DFT results

The reaction O-H* + Mo(C6H6)2 → O-Mo(C6H6)(C6H6·H)* at a full inhibitor layer of (dimethylamino)trimethylsilane (bound by SiMe3(NMe2) + H* → SiC3H9* + C2H7N; 2.8 per nm²) on amorphous SiO2 with 4.1 OH per 100 Å² of surface (1.45 nm² cell, gas at 10 Pa) was studied in transition-state theory on optB88-vdW//r2SCAN+rVV10 (remark: not checked against measurements; a spectator ligand has slipped on or left its metal; a structure isn't fully relaxed; one patch of a glass that a learned potential made; the product can fall back, so it assumes a further step that takes 1 s; the slab has a lower form; with estimated vibrations), where its log10 of the net rate per site in s⁻¹, ignoring competing reactions (150 °C) equals -30.8, its log10 of the net rate per site in s⁻¹, ignoring competing reactions (250 °C) equals -27.1 and its log10 of the net rate per site in s⁻¹, ignoring competing reactions (350 °C) equals -25.0.
Within transition-state theory on ωB97M-V//r2SCAN+rVV10, the reaction Ru(tmm)(CO)3 → Ru(tmm)(CO)2* + CO (Ru(tmm)(CO)3 = tricarbonyl(trimethylenemethane)ruthenium) at a full inhibitor layer of acetic acid (bound by AcOH + NH2* → C2H3O2* + NH3; 4.3 per nm²) on non-crystalline Si3N4 with 4.3 surface NH2 and 4.3 surface NH per square nanometer (1.16 nm² cell, gas at 10 Pa) (remark: not checked against measurements; a spectator ligand has slipped on or left its metal; from a constrained structure, not a true saddle; its edge-sharing tetrahedra may be unusually reactive; one patch of a glass that a learned potential made; the constraint may raise the top; the slab has a lower form; the true top may be higher; with estimated vibrations) is found to have a log10 of the net rate per site in s⁻¹, ignoring competing reactions (150 °C) of -17.8, a log10 of the net rate per site in s⁻¹, ignoring competing reactions (250 °C) of -14.5 and a log10 of the net rate per site in s⁻¹, ignoring competing reactions (350 °C) of -12.2.
The reaction O-H* + Hf(NMe2)4 → O-Hf(NMe2)3* + HNMe2 (Hf(NMe2)4 = tetrakis(dimethylamido)hafnium) at a full inhibitor layer of acetylacetone (enol) (bound by Hacac + OH* → C5H7O2* + H2O; 3.3 per nm²), less one molecule per cell, on amorphous HfO2 with 6.7 OH per 100 Å² of surface (1.19 nm² cell, gas at 10 Pa) was studied in transition-state theory on rev-vdW-DF2//r2SCAN+rVV10 (remark: not checked against measurements; a surface atom is drawn up, over an unknown barrier; an unconfirmed saddle; one patch of a glass that a learned potential made; with estimated vibrations), where its log10 of the net rate per site in s⁻¹, ignoring competing reactions (150 °C) equals -16.2, its log10 of the net rate per site in s⁻¹, ignoring competing reactions (250 °C) equals -14.4 and its log10 of the net rate per site in s⁻¹, ignoring competing reactions (350 °C) equals -13.1.
The reaction Si(nBu)(OH)3 → C4H11O3Si* + H* (by C-H scission; Si(nBu)(OH)3 = butyltrihydroxysilane) on clean Ru(0001) (1.01 nm² cell, gas at 10 Pa) was studied in transition-state theory on rev-vdW-DF2//r2SCAN+rVV10 (remark: this method missed its lab check on sticking probabilities; assumes that the H is carried off; crowded by its periodic images; with estimated vibrations), where its log10 of the net rate per site in s⁻¹, ignoring competing reactions (150 °C) equals 4.3, its log10 of the net rate per site in s⁻¹, ignoring competing reactions (250 °C) equals 4.3, its log10 of the net rate per site in s⁻¹, ignoring competing reactions (350 °C) equals 4.2 and its log10 of the net rate per site in s⁻¹, ignoring competing reactions (450 °C) equals 3.7.
Within transition-state theory on HSE06-D3(BJ)//r2SCAN+rVV10, the reaction Si-H* + Ge2H6 → Si-GeH2(GeH3)* + H2 on Si(100)-(2×1):H with one H per dimer atom (1.18 nm² cell, gas at 10 Pa) (remark: r2SCAN+rVV10 missed its lab check on sticking probabilities; an upper limit; with estimated vibrations) is found to have a log10 of the net rate per site in s⁻¹, ignoring competing reactions (150 °C) of -21.1, a log10 of the net rate per site in s⁻¹, ignoring competing reactions (250 °C) of -16.9, a log10 of the net rate per site in s⁻¹, ignoring competing reactions (350 °C) of -14.0 and a log10 of the net rate per site in s⁻¹, ignoring competing reactions (450 °C) of -11.8.
The reaction [C6H5N]H* + MoO2Cl2 → [C6H5N]MoO2Cl* + HCl at a full inhibitor layer of aniline (bound by aniline → C6H6N* + ½ H2; 2.6 per nm²) on clean Mo(110) (1.54 nm² cell, gas at 10 Pa) was studied in transition-state theory on r2SCAN+rVV10 (remark: not checked against measurements; the adsorbed precursor is ionized, so this holds only at about one per cell; with estimated vibrations), where its log10 of the net rate per site in s⁻¹, ignoring competing reactions (250 °C) equals -6.1, its log10 of the net rate per site in s⁻¹, ignoring competing reactions (400 °C) equals -5.0 and its log10 of the net rate per site in s⁻¹, ignoring competing reactions (550 °C) equals -4.3.
Within transition-state theory on rev-vdW-DF2//r2SCAN+rVV10, the reaction [C5H7O2]* + Mo(C6H6)2 → [C5H7O2]Mo(C6H6)* + C6H6 at a full inhibitor layer of acetylacetone (enol) (bound by Hacac → C5H7O2* + ½ H2; 3.4 per nm²) on clean TiN (100) facet (1.78 nm² cell, gas at 10 Pa) (remark: not checked against measurements; a higher saddle may lie on the way; a spectator ligand has slipped on or left its metal; a structure isn't fully relaxed; an unconfirmed saddle; its electronic state is in doubt; with estimated vibrations) is found to have a log10 of the net rate per site in s⁻¹, ignoring competing reactions (150 °C) of -42.8, a log10 of the net rate per site in s⁻¹, ignoring competing reactions (250 °C) of -34.6 and a log10 of the net rate per site in s⁻¹, ignoring competing reactions (350 °C) of -29.0.
The reaction O-H* + HfCl4 → O-HfCl3* + HCl at a full inhibitor layer of aniline (bound by aniline + OH* → C6H6N* + H2O; 2.7 per nm²), less one molecule per cell, on amorphous MoO3 with 4.1 OH per nm² (a model of molybdenum's native oxide) (1.46 nm² cell, gas at 10 Pa) was studied in transition-state theory on rev-vdW-DF2//r2SCAN+rVV10 (remark: not checked against measurements; a structure isn't fully relaxed; from a constrained structure, not a true saddle; one patch of a glass that a learned potential made; with estimated vibrations), where its log10 of the net rate per site in s⁻¹, ignoring competing reactions (150 °C) equals 4.2, its log10 of the net rate per site in s⁻¹, ignoring competing reactions (250 °C) equals 4.1 and its log10 of the net rate per site in s⁻¹, ignoring competing reactions (350 °C) equals 4.0.
The reaction O-H* + Hf(NMe2)4 → O-Hf(NMe2)3* + HNMe2 (Hf(NMe2)4 = tetrakis(dimethylamido)hafnium) at a full inhibitor layer of aniline (bound by aniline + OH* → C6H6N* + H2O; 2.3 per nm²) on hydroxylated m-ZrO2(-111) surface (4.5 bridging OH/nm²) (1.33 nm² cell, gas at 10 Pa) was studied in transition-state theory on optB88-vdW//r2SCAN+rVV10 (remark: not checked against measurements; from a constrained structure, not a true saddle; the top may be a constrained point on the way into the layer; with estimated vibrations), where its log10 of the net rate per site in s⁻¹, ignoring competing reactions (150 °C) equals 4.1, its log10 of the net rate per site in s⁻¹, ignoring competing reactions (250 °C) equals 3.9 and its log10 of the net rate per site in s⁻¹, ignoring competing reactions (350 °C) equals 3.1.
Within transition-state theory on rev-vdW-DF2//r2SCAN+rVV10, the reaction C3H9OSi* + H* → C3H10OSi at a full inhibitor layer of (dimethylamino)trimethylsilane (bound by SiMe3(NMe2) + H* → SiC3H9* + C2H7N; 3.9 per nm²) on amorphous Ta2O5 with 4.7 OH per 100 Å² of surface (1.27 nm² cell) (remark: r2SCAN+rVV10 missed its lab check on layers' densities and losses; one patch of a glass that a learned potential made; the loss may only thin the layer; the slab has a lower form) is found to have a log10 of the net rate per site in s⁻¹, ignoring competing reactions (150 °C) of 1.1, a log10 of the net rate per site in s⁻¹, ignoring competing reactions (250 °C) of 3.3, a log10 of the net rate per site in s⁻¹, ignoring competing reactions (350 °C) of 4.8 and a log10 of the net rate per site in s⁻¹, ignoring competing reactions (450 °C) of 5.9.
Within transition-state theory on optB88-vdW//r2SCAN+rVV10, the reaction C6H6N* + H2O → aniline + OH* at a full inhibitor layer of aniline (bound by aniline → C6H6N* + ½ H2; 2.0 per nm²) on clean W(110) (1.48 nm² cell, gas at 10 Pa) (remark: r2SCAN+rVV10 missed its lab check on layers' densities and losses; a higher saddle may lie on the way; includes a rearrangement of the surface; the saddle covers only part of the step; the top comes before the co-reactant splits) is found to have a log10 of the net rate per site in s⁻¹, ignoring competing reactions (150 °C) of -7.5, a log10 of the net rate per site in s⁻¹, ignoring competing reactions (250 °C) of -4.6, a log10 of the net rate per site in s⁻¹, ignoring competing reactions (350 °C) of -2.6 and a log10 of the net rate per site in s⁻¹, ignoring competing reactions (450 °C) of -1.2.
Within transition-state theory on optB88-vdW//r2SCAN+rVV10, the reaction [C6H13S]* + Ru(EtCp)2 → EtCp* + [C6H13S]Ru(EtCp) (Ru(EtCp)2 = bis(ethylcyclopentadienyl)ruthenium) at a full inhibitor layer of hexanethiol (bound by HexSH → C6H13S* + ½ H2; 6.1 per nm²), less one molecule per cell, on clean Cu(111) (1.48 nm² cell, gas at 10 Pa) (remark: not checked against measurements; a lower path may exist; an inhibitor lifts off the surface, over an unknown barrier; from a constrained structure, not a true saddle; the final products' energy is unknown; with estimated vibrations) is found to have a log10 of the net rate per site in s⁻¹, ignoring competing reactions (150 °C) of -65.4, a log10 of the net rate per site in s⁻¹, ignoring competing reactions (250 °C) of -53.0 and a log10 of the net rate per site in s⁻¹, ignoring competing reactions (350 °C) of -44.6.
Within transition-state theory on rev-vdW-DF2//r2SCAN+rVV10, the reaction [C6H5N]H* + MoCl5 → [C6H5N]MoCl4* + HCl at a full inhibitor layer of aniline (bound by aniline + OH* → C6H6N* + H2O; 3.6 per nm²) on w-CoO(0001) with a bridging OH density of 5.7 × 10¹⁴ cm⁻² (Co native oxide model) (1.40 nm² cell, gas at 10 Pa) (remark: not checked against measurements; from a constrained structure, not a true saddle; its electronic state is in doubt; the adsorbed precursor is ionized, so this holds only at about one per cell; the separated products may be too high; this method nearly closes the oxide's gap; with estimated vibrations) is found to have a log10 of the net rate per site in s⁻¹, ignoring competing reactions (250 °C) of 3.6, a log10 of the net rate per site in s⁻¹, ignoring competing reactions (400 °C) of 3.9 and a log10 of the net rate per site in s⁻¹, ignoring competing reactions (550 °C) of 3.5.
Within transition-state theory on ωB97M-V//r2SCAN+rVV10, the reaction [C2H3O2]* + WF6 → F* + [C2H3O2]WF5* at a full inhibitor layer of acetic acid (bound by AcOH + OH* → C2H3O2* + H2O; 5.4 per nm²), less one molecule per cell, on amorphous Al2O3 with 7.2 OH per 100 Å² of surface (1.11 nm² cell, gas at 10 Pa) (remark: not checked against measurements; one patch of a glass that a learned potential made; the product can fall back, so it assumes a further step that takes 1 s; the reference layer relaxed to a lower form; the slab has a lower form; with estimated vibrations) is found to have a log10 of the net rate per site in s⁻¹, ignoring competing reactions (250 °C) of -13.7, a log10 of the net rate per site in s⁻¹, ignoring competing reactions (400 °C) of -13.6 and a log10 of the net rate per site in s⁻¹, ignoring competing reactions (550 °C) of -13.5.
Within transition-state theory on optB88-vdW//r2SCAN+rVV10, the reaction O-H* + Ru(PhEt)(Et-chd) → O-Ru(Et-chd)(PhEt·H)* (Ru(PhEt)(Et-chd) = (1-ethyl-1,4-cyclohexadiene)(ethylbenzene)ruthenium) on amorphous TiO2 with 4.1 OH per nm² (1.46 nm² cell, gas at 10 Pa) (remark: r2SCAN+rVV10 missed its lab check on sticking probabilities; a higher saddle may lie on the way; a lower path may exist; crowded by its periodic images; one patch of a glass that a learned potential made; the product can fall back, so it assumes a further step that takes 1 s; the saddle covers only part of the step; with estimated vibrations) is found to have a log10 of the net rate per site in s⁻¹, ignoring competing reactions (150 °C) of -4.3, a log10 of the net rate per site in s⁻¹, ignoring competing reactions (250 °C) of -4.0, a log10 of the net rate per site in s⁻¹, ignoring competing reactions (350 °C) of -5.6 and a log10 of the net rate per site in s⁻¹, ignoring competing reactions (450 °C) of -7.0.
Within transition-state theory on HSE06-D3(BJ)//r2SCAN+rVV10, the reaction Ru(tmm)(CO)3 → Ru(tmm)(CO)2* + CO (Ru(tmm)(CO)3 = tricarbonyl(trimethylenemethane)ruthenium) at a full inhibitor layer of trimethoxy(propyl)silane (bound by Si(nPr)(OMe)3 + H* → SiC5H13O2* + CH4O; 2.0 per nm²), less one molecule per cell, on amorphous WO3 with 4.1 OH per nm² (a model of tungsten's native oxide) (1.46 nm² cell, gas at 10 Pa) (remark: not checked against measurements; a structure isn't fully relaxed; from a constrained structure, not a true saddle; one patch of a glass that a learned potential made; with estimated vibrations) is found to have a log10 of the net rate per site in s⁻¹, ignoring competing reactions (150 °C) of -17.2, a log10 of the net rate per site in s⁻¹, ignoring competing reactions (250 °C) of -14.1 and a log10 of the net rate per site in s⁻¹, ignoring competing reactions (350 °C) of -11.9.
The reaction AcOH → OAc* + H* (by O-H scission; AcOH = acetic acid) on Cu2O(100) with a bridging OH density of 5.6 nm⁻², as a model of the native oxide on Cu (1.43 nm² cell, gas at 10 Pa) was studied in transition-state theory on optB88-vdW//r2SCAN+rVV10 (remark: r2SCAN+rVV10 missed its lab check on sticking probabilities; the product can fall back, so it assumes a further step that takes 1 s; with estimated vibrations), where its log10 of the net rate per site in s⁻¹, ignoring competing reactions (150 °C) equals -7.8, its log10 of the net rate per site in s⁻¹, ignoring competing reactions (250 °C) equals -8.9, its log10 of the net rate per site in s⁻¹, ignoring competing reactions (350 °C) equals -9.7 and its log10 of the net rate per site in s⁻¹, ignoring competing reactions (450 °C) equals -10.3.